crystal & space group & case & functional & remark & magnetic moment [μB/atom] & observed \\
\hline
awaruite (FeNi$_3$) & - & (111) face, 6.0 Å film & vdW-DF-C09 & - & 1.21 & - \\
Mn$_2$WB$_4$ & Immm & (010) face, 7.7 Å film & PBEsol & - & 0.60 & - \\
L12 AlFe3 & Pm-3m & - & PBEsol & - & 1.68 & AlFe3 (Fm-3m): saturation moment per atom = 1.3 μB \\
Fe$_2$As & P4/nmm & (100) face, 3.6 Å film & PBEsol & - & 1.53 & - \\
Fe$_3$Mn$_3$SbP$_2$ & P$\bar{6}$ & - & r2SCAN & - & 1.52 & - \\
KTiS2 & R-3m & (11-20) surface, 5.5 Å film & PBE & - & 0.08 & - \\
MnFeB2 & - & (100) film, about 7 Å thick (on the ordered crystal's own axes), with Os for the outermost Fe & PBEsol & - & 0.76 & - \\
VTaSnS$_6$ & P312 & - & r2SCAN & - & 0.19 & - \\
NiFeMn & P3m1 & (11$\bar{2}$0) face, 3.6 Å film & LDA & doubtful & 1.49 & - \\
Fe2CoPd & P4/mmm & (110) surface, 7.8 Å film & r2SCAN & - & 2.08 & - \\
Co & - & (10-10) film, about 11 Å thick, with Ru for the outermost Co & PBE & - & 1.36 & - \\
Cu3Ni & - & (111) film, about 8 Å thick, with Pt for the outermost Cu & PBE & doubtful & 0.11 & - \\
CoFe & Cmmm & (010) surface, 4.0 Å film & PBEsol & - & 2.30 & - \\
VHfSe$_2$Te$_2$ & Pm & 2D form, 1 layer & PBE & - & 0.25 & - \\
Fe$_2$BaOS$_2$ & Pmmn & (100) face, 3.8 Å film & PBEsol & - & 0.99 & - \\
CrTiSb$_2$ & P$\bar{3}$m1 & (11$\bar{2}$0) face, 4.0 Å film & PBE & - & 0.81 & - \\